Computed values

crystal	space group	theory	shear modulus [GPa]	Young's modulus [GPa]
rhombohedral Cs₄MgBr₆	R3̄c	r2SCAN+rVV10	9	22
tetragonal LiHfGe	I4/mmm	r2SCAN	62	150